Simulation summary

With optB88-vdW, we obtain for ThSiSe (I4/mmm) (+4.5% [110]/[001] shear strain) an electronic density of states near the Fermi level (within about 0.2 eV) of 0.171 states/eV per atom.

With DFT (LDA), we obtain for LaAgCuZn3 (P-6m2) an electronic density of states near the Fermi level (within about 0.2 eV) of 0.511 states/eV per atom.

With DFT-PBEsol, we obtain for C15 ScNi2 an electronic density of states near the Fermi level (within about 0.2 eV) of 0.723 states/eV per atom, an unscreened plasma energy averaged over polarisation directions of 3.294 eV and a (ρλ)_avg over directions of 14.60 10⁻¹⁶ Ω m².

With vdW-DF3-opt1, we obtain for ZrAgGa2 (P4/mmm) (pressure: 3 GPa) an electronic density of states near the Fermi level (within about 0.2 eV) of 0.353 states/eV per atom and an average v_F of 6.306 10⁵ m/s.

With DFT-r2SCAN, we obtain for rhombohedral LaFeO3 (-2% axial strain in the [0001] direction) (remark: doubtful: the average over energy may be far from the value at the Fermi level itself, and can even change the other way) an electronic density of states near the Fermi level (within about 0.2 eV) of 0.205 states/eV per atom.

Calculations on LaAg2Ga2 (I4/mmm) with AM05 yield an electronic density of states near the Fermi level (within about 0.2 eV) of 0.565 states/eV per atom.

Calculations on FeSi (Pm-3m) (+1% biaxial strain in the (111) plane) with rev-vdW-DF2 yield an electronic density of states near the Fermi level (within about 0.2 eV) of 0.357 states/eV per atom, an average v_F of 1.646 10⁵ m/s, an E(ε) − E(0) of 2.021 meV atom⁻¹ and a mean biaxial stress (tension positive) of 3.173 GPa.

With DFT-r2SCAN, we obtain for ordered Nb0.5Ta0.5Al (Cmmm) an electronic density of states near the Fermi level (within about 0.2 eV) of 0.437 states/eV per atom.

Calculations on Ta2W3CN4 (P3m1) with DFT-HSE06 yield an electronic density of states near the Fermi level (within about 0.2 eV) of 0.299 states/eV per atom.

Calculations on GaP (P-6m2) with TASK yield an electronic density of states near the Fermi level (within about 0.2 eV) of 0.322 states/eV per atom and an average v_F of 12.09 10⁵ m/s.

Calculations on La2Zn3InAl4 (Amm2) with DFT (LDA) yield an electronic density of states near the Fermi level (within about 0.2 eV) of 0.218 states/eV per atom.

Calculations on LaPd2Sn2 (C2/m) with HSEsol yield an electronic density of states near the Fermi level (within about 0.2 eV) of 0.416 states/eV per atom.

Calculations on D022 TaNi3 (I4/mmm) with r2SCAN-L yield an electronic density of states near the Fermi level (within about 0.2 eV) of 0.384 states/eV per atom and an average v_F of 4.307 10⁵ m/s.

Calculations on D022 VNi3 (under biaxial strain of -1.5% in the (001) plane) with DFT-r2SCAN yield an electronic density of states near the Fermi level (within about 0.2 eV) of 0.638 states/eV per atom, an average v_F of 2.948 10⁵ m/s, an E(ε) − E(0) of 5.398 meV atom⁻¹ and a mean biaxial stress (tension positive) of -5.300 GPa.

Calculations on HfNi4 (I4/m) (cell parameters taken from TaNi4) with DFT-PBEsol yield an electronic density of states near the Fermi level (within about 0.2 eV) of 1.029 states/eV per atom.

With HISS, we obtain for Ta2W2Ir (I4/mmm) an electronic density of states near the Fermi level (within about 0.2 eV) of 0.542 states/eV per atom.

With DFT-r2SCAN, we obtain for CuAl2-type Ta2Ni (I4/mcm) (under biaxial strain of -2% in the (100) plane) an electronic density of states near the Fermi level (within about 0.2 eV) of 0.836 states/eV per atom, an E(ε) − E(0) of 14.99 meV atom⁻¹ and a mean biaxial stress (tension positive) of -7.987 GPa.

With DFT (LDA), we obtain for TiPtAl (P63/mmc) an electronic density of states near the Fermi level (within about 0.2 eV) of 0.699 states/eV per atom.

With DFT (LDA), we obtain for MgHfPd2 (Fm-3m) (+3% biaxial strain in the (111) plane) an electronic density of states near the Fermi level (within about 0.2 eV) of 0.591 states/eV per atom, an average v_F of 5.893 10⁵ m/s, an E(ε) − E(0) of 22.25 meV atom⁻¹ and a mean biaxial stress (tension positive) of 7.070 GPa.

Calculations on HfZrTi2N4 (Pmm2) with DFT-HSE06 yield an electronic density of states near the Fermi level (within about 0.2 eV) of 0.197 states/eV per atom.

Calculations on ordered Ge0.25Si0.75 (Cc) with DFT-PBEsol yield an electronic density of states near the Fermi level (within about 0.2 eV) of 0.150 states/eV per atom.

Calculations on Y4LaAl5 (P4/mmm) with DFT-HSE06 yield an electronic density of states near the Fermi level (within about 0.2 eV) of 0.285 states/eV per atom.

With DFT-HSE06, we obtain for Pd3In (Pm-3m) (+1% axial strain in the [001] direction) an electronic density of states near the Fermi level (within about 0.2 eV) of 0.474 states/eV per atom, an average v_F of 5.380 10⁵ m/s, an E(ε) − E(0) of 0.179 meV atom⁻¹ and an axial stress under uniaxial loading (tensile positive) of 0.366 GPa.

Calculations on TiNbAu (P4/nmm) (pressure: 4 GPa) with r2SCAN+SOC yield an electronic density of states near the Fermi level (within about 0.2 eV) of 0.853 states/eV per atom.

With r2SCAN+SOC, we obtain for NbMoB2 (Pmc21) an electronic density of states near the Fermi level (within about 0.2 eV) of 0.403 states/eV per atom.

With r2SCAN+SOC, we obtain for NbCo2Pt (Fm-3m) an electronic density of states near the Fermi level (within about 0.2 eV) of 0.886 states/eV per atom, a largest single-site spin moment (m_max) of 1.828 μ_B and a magnitude of the largest atomic orbital magnetic moment of 0.063 μ_B.

With DFT (LDA), we obtain for Mg4IrPtAl2 (P-6m2) an electronic density of states near the Fermi level (within about 0.2 eV) of 0.434 states/eV per atom.

With rSCAN, we obtain for CaZrIr2 (P4/mmm) (remark: doubtful) an electronic density of states near the Fermi level (within about 0.2 eV) of 0.369 states/eV per atom and an average v_F of 5.612 10⁵ m/s.

Calculations on HfZrZnAg (P4mm) (cell parameters taken from HfZrAuAg) with HISS yield an electronic density of states near the Fermi level (within about 0.2 eV) of 0.223 states/eV per atom and an average v_F of 7.348 10⁵ m/s.

Calculations on SmOsGe3 (I4mm) (cell parameters taken from LaOsGe3) with PBEsol+SOC yield an electronic density of states near the Fermi level (within about 0.2 eV) of 1.967 states/eV per atom, a largest single-site spin moment (m_max) of 5.328 μ_B and a magnitude of the largest atomic orbital magnetic moment of 2.041 μ_B.

With r2SCAN+rVV10, we obtain for CdPt2Si2 (C2/m) an electronic density of states near the Fermi level (within about 0.2 eV) of 0.303 states/eV per atom.

Calculations on NbRh5 (Cmmm) with HISS yield an electronic density of states near the Fermi level (within about 0.2 eV) of 0.429 states/eV per atom.